crystal & space group & case & functional & E$_{vac}$ − E$_{VBM}$ [eV] \\
\hline
tetragonal KInTe$_2$(101) surface & I4/mcm & 5.7 Å thick & AM05 & 4.30 \\